DFT results

ωB97M-V/SMD//B3LYP-D4 run on third transition state in the aqueous cleavage of the Si-O bond of Si(C2H5)(OH)2-OSiH3 (a cluster model of a low-k film or a silane's monolayer) by HF with H3O⁺, 3 further explicit waters, etchant at 1 mol/L, its parts already together, associative path; at this point: Si-O breaks and H transfer finished: Si-O Wiberg bond order (bond to the leaving group) = 0.20, intrinsic atomic orbital partial charge on the central silicon atom = 1.85 e, IAO charge q(O) of the leaving atom = -0.88 e
ωB97M-V/SMD//B3LYP-D4 run on third transition state in the aqueous cleavage of the Si-O bond of Si(OH)2-O in the ring Si(OH)2O(Si(OH)2O) (a cluster model of strained SiO2) by H3PO4, 3 further explicit waters, etchant at 1 mol/L, associative path; at this point: Si-O breaks and 3 H transfers finished: Si-O Wiberg bond order (bond to the leaving group) = 0.40, intrinsic atomic orbital partial charge on the central silicon atom = 1.90 e, IAO charge q(O) of the leaving atom = -0.93 e
ωB97M-V/SMD//B3LYP-D4 run on the fourth transition state in the aqueous cleavage of the Si-O bond of Si(OH)3-OSi(OH)3 (a cluster model of SiO2) by HF with H3O⁺, 3 further explicit waters, etchant at 1 mol/L, its parts already together, associative path; at this point: Si-O breaks finished: Si-O Wiberg bond order (bond to the leaving group) = 0.22, intrinsic atomic orbital partial charge on the central silicon atom = 1.97 e, IAO charge q(O) of the leaving atom = -0.86 e
ωB97M-V/SMD//B3LYP-D4 run on third intermediate in the aqueous cleavage of the Si-O bond of Si(OSiH3)2(OH)-OSiH3 (a cluster model of SiO2) by NH3, 3 further explicit waters, etchant at 1 mol/L, associative path; at this point: adduct finished: Si-O Wiberg bond order (bond to the leaving group) = 0.58, intrinsic atomic orbital partial charge on the central silicon atom = 1.80 e, IAO charge q(O) of the leaving atom = -1.03 e, WBI(Si–N, new bond) = 0.44
ωB97M-V/SMD//B3LYP-D4 run on fifth intermediate in the aqueous cleavage of the Si-O bond of Si(NH2)3-OSiH3 (a cluster model of silicon oxynitride) by water (helped by H3PO4), 3 further explicit waters, etchant at 1 mol/L, associative path; at this point: adduct finished: Si-O Wiberg bond order (bond to the leaving group) = 0.59, intrinsic atomic orbital partial charge on the central silicon atom = 1.77 e, IAO charge q(O) of the leaving atom = -1.04 e
ωB97M-V/SMD//B3LYP-D4 run on the intermediate in the aqueous cleavage of the Si-O bond of Si(OH)3-OH by OH⁻, 3 further explicit waters, etchant at 1 mol/L, associative path; at this point: adduct finished: Si-O Wiberg bond order (bond to the leaving group) = 0.58, intrinsic atomic orbital partial charge on the central silicon atom = 1.86 e, IAO charge q(O) of the leaving atom = -0.97 e
ωB97M-V/SMD//B3LYP-D4 run on first transition state in the aqueous cleavage of the Si-O bond of Si(CH3)3-OSiH3 (a cluster model of a low-k organosilicate) by NH2O⁻, 3 further explicit waters, etchant at 1 mol/L, associative path; at this point: Si-O forms finished: Si-O Wiberg bond order (bond to the leaving group) = 0.59, intrinsic atomic orbital partial charge on the central silicon atom = 1.53 e, IAO charge q(O) of the leaving atom = -1.03 e, Wiberg index for the partially formed Si-O bond = 0.17
ωB97M-V/SMD//B3LYP-D4 run on first transition state in the aqueous cleavage of the Si-O bond of Si(OH)3-OB(OH)2 (a cluster model of borosilicate glass) by HF2⁻, 3 further explicit waters, etchant at 1 mol/L, associative path; at this point: Si-F forms finished: Si-O Wiberg bond order (bond to the leaving group) = 0.62, intrinsic atomic orbital partial charge on the central silicon atom = 1.92 e, IAO charge q(O) of the leaving atom = -0.89 e, Wiberg index for the partially formed Si-F bond = 0.23
ωB97M-V/SMD//B3LYP-D4 run on first transition state in the aqueous cleavage of the Si-O bond of Si(OH)2F-OSiH3 (a cluster model of SiO2) by water (helped by acetic acid), 3 further explicit waters, etchant at 1 mol/L, associative path; at this point: Si-O forms finished: Si-O Wiberg bond order (bond to the leaving group) = 0.67, intrinsic atomic orbital partial charge on the central silicon atom = 1.95 e, IAO charge q(O) of the leaving atom = -1.01 e, Wiberg index for the partially formed Si-O bond = 0.21
ωB97M-V/SMD//B3LYP-D4 run on fourth transition state in the aqueous cleavage of the Si-O bond of Si(CH3)(OH)2-OSi(OH)3 (a cluster model of a low-k organosilicate) by HF with H3O⁺, 3 further explicit waters, etchant at 1 mol/L, its parts already together, associative path; at this point: Si-O breaks finished: Si-O Wiberg bond order (bond to the leaving group) = 0.20, intrinsic atomic orbital partial charge on the central silicon atom = 1.86 e, IAO charge q(O) of the leaving atom = -0.88 e
ωB97M-V/SMD//B3LYP-D4 run on second transition state in the aqueous cleavage of the Si-O bond of Si(OH)3-OSn(OH)3 (a cluster model of a silicate of Sn) by H3PO4, 3 further explicit waters, etchant at 1 mol/L, associative path; at this point: H transfer finished: Si-O Wiberg bond order (bond to the leaving group) = 0.71, intrinsic atomic orbital partial charge on the central silicon atom = 1.85 e, IAO charge q(O) of the leaving atom = -1.02 e
ωB97M-V/SMD//B3LYP-D4 run on first transition state in the aqueous cleavage of the Si-O bond of Si(OSi(OH)3)(OH)2-OSi(OH)3 (a cluster model of SiO2) by HF, 3 further explicit waters, etchant at 1 mol/L, associative path; at this point: Si-F forms finished: Si-O Wiberg bond order (bond to the leaving group) = 0.67, intrinsic atomic orbital partial charge on the central silicon atom = 1.92 e, IAO charge q(O) of the leaving atom = -1.02 e, Wiberg index for the partially formed Si-F bond = 0.23
ωB97M-V/SMD//B3LYP-D4 run on third transition state in the aqueous cleavage of the Si-O bond of Si(OH)F2-OSiH3 (a cluster model of SiO2) by water (helped by acetic acid), 3 further explicit waters, etchant at 1 mol/L, associative path; at this point: H transfer finished: Si-O Wiberg bond order (bond to the leaving group) = 0.42, intrinsic atomic orbital partial charge on the central silicon atom = 1.97 e, IAO charge q(O) of the leaving atom = -0.89 e
ωB97M-V/SMD//B3LYP-D4 run on third intermediate in the aqueous cleavage of the Si-O bond of Si(NH2)2(OH)-OSiH3 (a cluster model of silicon oxynitride) by water (helped by H3PO4), 3 further explicit waters, etchant at 1 mol/L, associative path; at this point: adduct finished: Si-O Wiberg bond order (bond to the leaving group) = 0.57, intrinsic atomic orbital partial charge on the central silicon atom = 1.79 e, IAO charge q(O) of the leaving atom = -1.01 e
ωB97M-V/SMD//B3LYP-D4 run on third intermediate in the aqueous cleavage of the Si-O bond of Si(OSiH3)2(NH2)-OSiH3 (a cluster model of silicon oxynitride) by acid hydrolysis with H3O⁺, 3 further explicit waters, etchant at 1 mol/L, associative path; at this point: adduct finished: Si-O Wiberg bond order (bond to the leaving group) = 0.43, intrinsic atomic orbital partial charge on the central silicon atom = 1.87 e, IAO charge q(O) of the leaving atom = -0.86 e
ωB97M-V/SMD//B3LYP-D4 run on the intermediate in the aqueous cleavage of the Si-O bond of Si(OSiH3)(OH)2-OSiH3 (a cluster model of SiO2) by HO2⁻ (keeping its O-O bond), 3 further explicit waters, etchant at 1 mol/L, associative path; at this point: adduct finished: Si-O Wiberg bond order (bond to the leaving group) = 0.56, intrinsic atomic orbital partial charge on the central silicon atom = 1.85 e, IAO charge q(O) of the leaving atom = -1.03 e
ωB97M-V/SMD//B3LYP-D4 run on third intermediate in the aqueous cleavage of the Si-O bond of Si(OH)2F-OSiH3 (a cluster model of SiO2) by acid hydrolysis with H3O⁺, 4 further explicit waters, etchant at 1 mol/L, associative path; at this point: adduct finished: Si-O Wiberg bond order (bond to the leaving group) = 0.37, intrinsic atomic orbital partial charge on the central silicon atom = 1.93 e, IAO charge q(O) of the leaving atom = -0.83 e
ωB97M-V/SMD//B3LYP-D4 run on the fourth transition state in the aqueous cleavage of the Si-O bond of Si-OH at a corner of the cage Si4O6, whose other corners bear H (a cluster model of SiO2) by F⁻, 3 further explicit waters, etchant at 1 mol/L, associative path; at this point: Si-O breaks finished: Si-O Wiberg bond order (bond to the leaving group) = 0.10, intrinsic atomic orbital partial charge on the central silicon atom = 1.88 e, IAO charge q(O) of the leaving atom = -0.79 e
ωB97M-V/SMD//B3LYP-D4 run on third transition state in the aqueous cleavage of the Si-O bond of SiF3-OSi(CH3)3 (a cluster model of a silylated oxide or low-k film) by water, 3 further explicit waters, in pure water, associative path; at this point: H transfer finished: Si-O Wiberg bond order (bond to the leaving group) = 0.51, intrinsic atomic orbital partial charge on the central silicon atom = 2.02 e, IAO charge q(O) of the leaving atom = -0.91 e
ωB97M-V/SMD//B3LYP-D4 run on third intermediate in the aqueous cleavage of the Si-O bond of Si(OH)2-O in the ring Si(OH)2O(Si(OH)2O)3 (a cluster model of SiO2) by HF2⁻, 3 further explicit waters, etchant at 1 mol/L, associative path; at this point: adduct finished: Si-O Wiberg bond order (bond to the leaving group) = 0.37, intrinsic atomic orbital partial charge on the central silicon atom = 1.93 e, IAO charge q(O) of the leaving atom = -0.87 e, WBI(Si–F, new bond) = 0.49
ωB97M-V/SMD//B3LYP-D4 run on the second intermediate in the aqueous cleavage of the Si-O bond of SiF3-OAs(OH)2 (a cluster model of arsenic-doped oxide) by HF2⁻, 3 further explicit waters, etchant at 1 mol/L, associative path; at this point: adduct finished: Si-O Wiberg bond order (bond to the leaving group) = 0.51, intrinsic atomic orbital partial charge on the central silicon atom = 1.95 e, IAO charge q(O) of the leaving atom = -0.88 e
ωB97M-V/SMD//B3LYP-D4 run on second intermediate in the aqueous cleavage of the Si-O bond of SiF3-OSi(OH)F2 (a cluster model of SiO2) by HF with H3O⁺, 3 further explicit waters, etchant at 1 mol/L, its parts already together, associative path; at this point: adduct finished: Si-O Wiberg bond order (bond to the leaving group) = 0.57, intrinsic atomic orbital partial charge on the central silicon atom = 1.99 e, IAO charge q(O) of the leaving atom = -1.02 e
ωB97M-V/SMD//B3LYP-D4 run on second transition state in the aqueous cleavage of the Si-O bond of Si(NHSiH3)2(OH)-OSiH3 (a cluster model of silicon oxynitride) by H3PO4, 3 further explicit waters, etchant at 1 mol/L, associative path; at this point: H transfer finished: Si-O Wiberg bond order (bond to the leaving group) = 0.69, intrinsic atomic orbital partial charge on the central silicon atom = 1.80 e, IAO charge q(O) of the leaving atom = -1.01 e
ωB97M-V/SMD//B3LYP-D4 run on first transition state in the aqueous cleavage of the Si-O bond of Si(OH)3-OSiH3 (a cluster model of SiO2) by OH⁻ with N(CH3)4⁺, 3 further explicit waters, etchant at 1 mol/L, its parts already together, associative path; at this point: Si-O forms finished: Si-O Wiberg bond order (bond to the leaving group) = 0.64, intrinsic atomic orbital partial charge on the central silicon atom = 1.88 e, IAO charge q(O) of the leaving atom = -1.03 e, Wiberg index for the partially formed Si-O bond = 0.21